Computed values

## wurtzite AlN alloyed with Ga and La at 16.7% and 16.7% of the cation sites, respectively, stress-free, one quasi-random Al32Ga8La8N48 cell
r²SCAN+rVV10 results
(Z*_11 + Z*_22)/2 of N, mean, with axis 3 along c: -2.83 e
mean c-axis Born effective charge of N: -2.93 e

## TiAl (space group P4/mmm, No. 123), O bound to the Ti vacancy, O next to 2 Al and 3 Ti, including the vacancy's formation, O taken from O2 gas, removed Ti referred to the pure element
r²SCAN+rVV10 on rescaled r²SCAN geometries results
remark: not checked against measurements; run without spin, though r2SCAN would give the crystal moments
solution energy E_sol excluding zero-point energy: -2.14 eV
ZPE-corrected solution energy (ZPE from r2SCAN): -2.12 eV

## a single W adatom on Mo(100)
transition-state theory on PBEsol results
remark: the same calculation in r2SCAN+rVV10 missed its lab check on barriers; the prefactor is assumed, and may be tenfold off
k_ex per path, adatom ↔ surface atom (T = 25 °C): 6.8e-14 s⁻¹
k_ex per path, adatom ↔ surface atom (T = 100 °C): 9.5e-09 s⁻¹
k_ex per path, adatom ↔ surface atom (T = 250 °C): 0.0070 s⁻¹
k_ex per path, adatom ↔ surface atom (T = 400 °C): 12 s⁻¹

## amorphous SiO2 with 4.1 OH groups/nm², surface Si atom (bonded to 4 O, and to N of the adsorbate; 1.4 Å below the adsorbate-free surface's top heavy atom) beside intact adsorbed Hf(NEtMe)4, coverage 0.69 per nm²
PBEsol ΔSCF on r²SCAN+rVV10 geometries results
remark: its lab check passed, but had no case like this; one small patch, and a learned potential made the glass; the surface is metastable, as it has a lower form; at best metastable, as a reacted form is lower
Si 2p3/2 core-level binding energy (CLBE, from the surface's pre-adsorption vacuum level, aligned to one measured peak): 108.27 eV
Si 2p3/2 binding energy shift relative to the substrate peak: -0.32 eV

## O vacancy with added H near the HfO2/Si(001) interface, 0.3 Å into the amorphous HfO2 from interface 1, the upper (001) face of Si against HfO2
r2SCAN results
remark: one site in one model; a metastable level in HSE06; the same calculation in HSE06 missed its lab check
E_t − E_v (0/-1), Si: 0.39 eV

## gas-phase DI channel e⁻ + RuF2Cl → 2e⁻ + RuF2⁺ + Cl
B2GP-PLYP-D3(BJ)//ωB97X-D3(BJ) results
remark: not checked against measurements
minimum energy thermochemically required for the reaction at 0 K: 12.78 eV

## W (space group Im-3m, No. 229), unsupported (100) film with a thickness of 0.63 nm, made, 4 atomic layers
RPBE on rescaled r²SCAN geometries results
remark: functionals differ widely on its moments
max. site magnetic moment: 0.00 μ_B

## InP(110) clean surface, reaction Zn (adatom) + In (top layer) → Zn (top layer) + In (adatom) (an adatom's exchange into the top layer), 1.47 nm² cell
HSE06-D3(BJ)//r²SCAN+rVV10 results
remark: not checked against measurements
Δ_rE: -0.34 eV

## amorphous In-Ga-Zn oxide (In:Ga:Zn = 5:1:6), Zn atom (bonded to 4 O; to 5 O without the defect; 3.66 Å from the defect) at interstitial H (charge +1; as a hydroxyl; nearest metals Zn at 2.2 Å, Zn at 2.5 Å, In at 2.6 Å, In at 2.7 Å and Ga at 2.9 Å)
r2SCAN results
remark: such values missed their lab check; a learned potential made the glass
⁶⁷Zn quadrupole coupling C_Q (eQV_zz/h): 22.2 MHz
quadrupolar asymmetry parameter η_Q: 0.64

## SiH4 adsorbed on Si-terminated t-MoSi2(112)
detailed balance with unit sticking on optB88-vdW//rev-vdW-DF2 results
remark: the same calculation in rev-vdW-DF2 missed its lab check on binding energies
log10 of the desorption rate constant in s⁻¹ at 200 °C: 11.0
log10 of the desorption rate constant in s⁻¹ at 300 °C: 11.3
log10 of the desorption rate constant in s⁻¹ at 400 °C: 11.5

## F2 adsorbed on hydroxylated monoclinic HfO2(-111), with 2.3 terminal OH, 2.3 bridging OH and 2.3 H2O per nm², coverage 0.76 per nm², reacted: split into 2 × F (on Hf), 1 F-F bond opened
RPBE-D3//r²SCAN+rVV10 results
remark: not checked against measurements; other products may be lower
reactive adsorption energy from the gas (negative if exothermic): -3.16 eV

## one Mg atom on a free-standing pristine ZrS2 monolayer with the octahedral 1T structure
r²SCAN+rVV10 results
remark: this method missed its lab check; may not be converged
E_b at the lowest-energy site, relative to the free atom (positive = bound): 2.00 eV
transition-state energy for penetration relative to the free atom: 1.71 eV
ΔE at the most stable site vs. bulk Mg: -0.19 eV
energy at the through-sheet saddle point with respect to bulk magnesium: 3.52 eV

## Al2O3 on the cation-terminated (001) face of In0.5Ga0.5As, O atom (bonded to 3 Al at 1.80 to 1.96 Å; 2.7 Å from the defect's centre; 2.6 Å into the amorphous Al2O3 from the interface) at an O vacancy (charge +2; 3.3 Å into the amorphous Al2O3 from the interface) in a stack
PBEsol ΔSCF on HSE06 geometries results
remark: atoms' shifts narrowly missed their lab check; one small model of the interface; the alloy is an ordered stand-in
O 1s binding energy shift with respect to the same atom without the defect: 1.46 eV
O 1s ΔBE, initial-state part (with defect minus without, same atom): 1.44 eV
screening part of the defect-induced O 1s core-level shift (same atom, with vs. without the defect): 0.02 eV

## surface reaction AlH3F_ads → AlH3_ads + F_ads on RhAl(110), Al/Rh termination
harmonic transition-state theory on optB88-vdW//rev-vdW-DF2 results
remark: the same calculation in rev-vdW-DF2 missed its lab check on barriers
log10 k_fwd (s⁻¹) at 200 °C: 0.5
log10 k_fwd (s⁻¹) at 300 °C: 2.8
log10 k_fwd (s⁻¹) at 400 °C: 4.4
log10 of the backward rate constant in site⁻¹ s⁻¹ at 300 °C and unit coverages: 9.8

## the gas-phase reaction SiH3(OMe) → SiH2 + MeOH
ωB97M-V//PBE0-D3(BJ) results
remark: not checked against measurements
H_TS − H_reactants at 298 K, single step: 315.5 kJ mol⁻¹
one-step free-energy barrier, ΔG‡, at T = 298 K and p = 1 bar: 315 kJ mol⁻¹
one-step free-energy barrier, ΔG‡, at T = 500 K and p = 1 bar: 314 kJ mol⁻¹
one-step free-energy barrier, ΔG‡, at T = 700 K and p = 1 bar: 312 kJ mol⁻¹

## C (space group Fd-3m, No. 227), substitutional F dopant, net spin 1 μB at charge 0 and 2 μB at charge -1
DD-r²SCAN results
remark: may be a broken-symmetry spin state
ΔQ (0/-1): 0.42 amu^½ Å
largest shift in atomic position between the relaxed 0 and -1 charge states: 0.06 Å

## substrate-free Hf0.5Zr0.5O2 film with a thickness of 6 cation layers, cut parallel to the (100) plane of the polar Pca21 crystal, polar axis c, Hf and Zr in alternate planes, with 1 × (O added as a peroxide) on each face per 26 Å² cell
HSE06 on r²SCAN+rVV10 geometries results
remark: this method missed its lab check; the k-mesh can miss a band edge
ionization energy from the bulk VBM at the positive polar surface: 8.41 eV
ionization energy from the bulk VBM at the negative polar surface: 8.60 eV

## gas-phase reaction RuCp2 + Si(NH2)4 → Ru(NH2)Cp + Si(NH2)3(cyclo[CHCHCHCHCH]), second reactant: a molecular model of an amino group; surface modeled: silicon nitride
ωB97X-D3(BJ) results
Ru–N internuclear separation for the new bond in the first-listed product: 1.90 Å
Mayer bond order between the newly bonded Ru and N atoms in the first product: 0.90
first product's Hirshfeld charge on ruthenium: 0.33 e
Si–C internuclear separation for the new bond in the second-listed product: 1.91 Å
Mayer bond index for the Si-C bond formed in the second product: 0.92
partial atomic charge of silicon in the second product (Hirshfeld method): 0.45 e

## Si–F bond scission by OH⁻(aq) in the Si(SiH3)3–F cluster representing a halogen-etched Si surface, no further explicit waters, etchant at 1 mol/L, associative path
LC-ωPBE-D3(BJ)/SMD//B3LYP-D4 results
remark: this method missed its lab check; no saddle was found, so a constrained structure stands in for it; with so few waters the separated reactants lie too high, so the etchant seems too reactive
activation free energy from the separated reactants to the first transition state (Si–O bond formation) at 25 °C: 24.2 kJ mol⁻¹

## ZB GaAs, Ga-site Bi
G0W0 from r²SCAN + r²SCAN relaxation energies results
remark: spin-orbit coupling matters here, and is left out; a charge may not be stable; not converged with the cell's size; not checked against measurements
double donor level (2+/+) above E_v: 0.36 eV

## rutile SnO2 (space group P42/mnm), W on Sn's site, charge +2, no free-carrier scattering, 1e20 defects/cm³
PBEsol (partly with r²SCAN force constants) + T-matrix and Boltzmann transport results
remark: the same calculation in r2SCAN missed its lab check on dopants that give free carriers; the change in the bonds probably reaches beyond the atoms calculated
mean inverse phonon lifetime at 1.5 THz from the defect mass difference alone: 0.38 ns⁻¹
mean inverse phonon lifetime at 2 THz from the defect mass difference alone: 1.9 ns⁻¹
mean inverse phonon lifetime at 3 THz from the defect mass difference alone: 23 ns⁻¹
mean inverse phonon lifetime at 4 THz from the defect mass difference alone: 14 ns⁻¹
mean inverse phonon lifetime at 6 THz from the defect mass difference alone: 8.6 ns⁻¹
mean inverse phonon lifetime at 8 THz from the defect mass difference alone: 16 ns⁻¹

## Si-O bond breaking by H2PO4⁻ in the water-solvated Si(CH3)3-OSiH3 cluster model of a low-permittivity organosilicate, 3 further explicit waters, etchant at 1 mol/L, direct path with no adduct
ωB97M-V/SMD//B3LYP-D4 results
remark: this method missed its lab check
gas-phase electronic component of the free-energy barrier at 25 °C: -27.5 kJ mol⁻¹
continuum solvation contribution to the Gibbs energy of activation at 25 °C: 82.1 kJ mol⁻¹
ZPE part of the Gibbs barrier (25 °C): 5.2 kJ mol⁻¹
thermal correction to ΔH‡ at 25 °C (ZPE not included): -0.6 kJ mol⁻¹
entropy term (-TΔS) of the free energy barrier at 25 °C: 55.9 kJ mol⁻¹

## the reaction Sc(Me-amd)2* → Sc(CH3NC(CH3)NCH2)(Me-amd)* + H* on Al/Sc-terminated Al3Sc(111), Me-amd: N,N'-dimethylacetamidinate
harmonic transition-state theory on optB88-vdW//rev-vdW-DF2 results
remark: the same calculation in rev-vdW-DF2 missed its lab check on barriers
log10 k_fwd (s⁻¹) at 200 °C: 4.4
log10 k_fwd (s⁻¹) at 300 °C: 5.9
log10 k_fwd (s⁻¹) at 400 °C: 6.9
log10 of the backward rate constant in site⁻¹ s⁻¹ at 300 °C and unit coverages: 5.3

## pristine (100) surface of TiN, reaction [C2H5O]* + MoOCl4 → Cl* + [C2H5O]MoOCl3 at a full inhibitor layer of ethanol (bound by EtOH → C2H5O* + ½ H2; 6.7 per nm²), 1.78 nm² cell, gas at 10 Pa
transition-state theory on optB88-vdW//r²SCAN+rVV10 results
remark: not checked against measurements; each molecule is taken to wait as the bound ion; from a constrained structure, not a true saddle; the adsorbed precursor is ionized, so this holds only at about one per cell; with estimated vibrations
Arrhenius activation energy at 400 °C, relative to the adsorbed state: 2.22 eV
decadic logarithm of the rate coefficient in s⁻¹ for reaction out of the adsorbed state at 400 °C: -5.8

## β-Si3N4(0001) with 6.0 NH2 and 6.0 NH per nm², after adsorbing 4.0 HF per nm², removal of one surface atom as NH3(g), 1.50 nm² cell
HSE06//r²SCAN+rVV10 results
remark: not checked against measurements; an upper bound
E_removal (easiest site found, any ligands from the surface): 0.33 eV

## gas-phase electron-impact dissociative ionization Ga(CF3)2 + e⁻ → CF3⁺ + Ga(CF3) + 2e⁻
B2GP-PLYP-D3(BJ)//ωB97X-D3(BJ) results
remark: not checked against measurements
minimum energy thermochemically required for the reaction at 0 K: 10.16 eV

## Si(100)-(2×1) slab fully H-capped at the dimers, one H per dimer atom, etch step (*Si)Si(OH)3 + HF(g) → *SiH + SiF(OH)3(g) (HF breaking the last Si-Si back bond; once the site has reacted with 2 H2O), 1.18 nm² cell
HSE06-D3(BJ)//r²SCAN+rVV10 results
remark: r2SCAN+rVV10 missed its lab check on barriers
intrinsic activation energy (relative to the adsorbed reactant): 1.69 eV
transition state energy with respect to the separated reactants: 1.25 eV
reverse barrier height referenced to the adsorbed products: 3.02 eV

## InGaZnO4 (space group P2/m, No. 10), Ga-site Rh, with its cations ordered, net spin 0 μB at charge +2 and 1 μB at charge +1
HSE06 results
remark: such barriers missed their lab check, and real ones can be far lower
Marcus activation energy for electron capture by the defect in charge state +2: 0.38 eV
classical hole-capture energy barrier from the crossing of the configuration-coordinate curves, initial charge +1: 0.05 eV
Marcus barrier height for hole trapping at the defect with charge +1: 0.05 eV

## O vacancy with 2 added H atoms near the amorphous Al2O3/bixbyite In2O3(001) interface, 0.1 Å into the amorphous Al2O3 from interface 1
HISS results
remark: one site in one model; one charge is only metastable; the passivant doesn't stay bonded at the defect; its depth differs with its charge; the same calculation in HSE06 missed its lab check
+2/+1 ionization level above the VBM of bixbyite In2O3: 6.83 eV
+2/0 ionization level above the VBM of bixbyite In2O3: 4.21 eV

## reaction C6H6* → cyclo[CCHCHCHCHCH]* + H* on Al-terminated Al3Ti(110)
RPBE//rev-vdW-DF2 results
remark: not checked against measurements
energy change of the surface reaction, each species adsorbed on its own: 0.59 eV

## the gas-phase reaction PH2(vinyl) → PH + C2H4
ωB97M-V//PBE0-D3(BJ) results
remark: not checked against measurements
ΔrH(298 K): 207.0 kJ mol⁻¹
Gibbs free energy of reaction at 298 K and 1 bar: 167 kJ mol⁻¹
Gibbs free energy of reaction at 500 K and 1 bar: 140 kJ mol⁻¹
Gibbs free energy of reaction at 700 K and 1 bar: 113 kJ mol⁻¹

## initially unpassivated silver (100) surface with chlorine adsorbed to an areal density of 3.0 atoms/nm², reaction 1/2 Cl2(g) → Cl(surface), 1.33 nm² cell
r²SCAN+rVV10 results
remark: this method missed its lab check
coverage-averaged reaction energy, 0 → this coverage: -2.18 eV
average reaction energy from 0.8 per nm² to this coverage: -2.18 eV